DFT results

Formula & Space group & Case & Method & Mean relative phonon linewidth at 100 K (BTE, r2SCAN) [%] & r2SCAN BTE coherent share of κ$_{lat}$ at 100 K [%] \\
\hline
CsCuGeSe$_{3}$ & P4cc, #103 & temperature: 100 & Boltzmann equation in r2SCAN & 1.47 & 15.96 \\